DFT results

Q: What does r2SCAN meta-GGA give for Ag4 Ca1 Ge2 in Cmmm?
A: The colour CIELAB (L*) is 79, the colour CIELAB (a*) is 0.00, the colour CIELAB (b*) is 2 and the colour CIELAB (C*) is 2.

Task: estimate the r²SCAN+rVV10 result for CsCdNpTe3 in Cmcm.
Answer: mean Bader charge (Cs) 0.79 e, mean Bader charge (Cd) 0.48 e, mean Bader charge (Np) 1.67 e and mean Bader charge (Te) -0.98 e

Q: What does r²SCAN+rVV10 give for Cl1 In1 Te1 in P2₁/c?
A: The shear modulus is 11.0 GPa, the Young's modulus is 27.4 GPa, the Poisson ratio is 0.25, the density is 4.98 g/cm³, the hydrostatic bulk modulus is 17.5 GPa and the universal anisotropy index is 0.90.

Task: estimate the r²SCAN+rVV10 result for Ge1 Sb3 Se2 Y6 in C2/m.
Answer: electrons per atom (filled shells, Y 4d) 2.0, band centre from the Fermi level (filled shells, Y 4d) -3.10 eV, electrons per atom (filled shells, Ge 4s) 1.4, band centre from the Fermi level (filled shells, Ge 4s) -8.36 eV, electrons per atom (filled shells, Ge 4p) 3.3 and band centre from the Fermi level (filled shells, Ge 4p) -1.93 eV

Q: What does r²SCAN+rVV10 give for Ca1 Pb3 S4 in Cmmm?
A: The mean Bader charge (Ca) is 1.52 e, the mean Bader charge (Pb) is 1.06 e and the mean Bader charge (S) is -1.17 e.

Task: estimate the r2SCAN meta-GGA result for HP-LaPdSn.
Answer: interband ε2 (3 eV) 13 and interband ε2 (5 eV) 8.7

Q: What does r2SCAN meta-GGA give for Ca1 Cu1 Mg14 O16 in Pmmm?
A: The elastic constant (C11) is 284 GPa, the elastic constant (C12) is 95.8 GPa, the elastic constant (C13) is 102 GPa, the elastic constant (C22) is 321 GPa, the elastic constant (C23) is 94.3 GPa and the elastic constant (C33) is 267 GPa.

Q: What does r²SCAN+U give for Na2HgNiF6 in P21/c?
A: The mean Bader charge (Na) is 0.91 e, the mean Bader charge (Hg) is 1.31 e, the mean Bader charge (Ni) is 1.49 e and the mean Bader charge (F) is -0.77 e.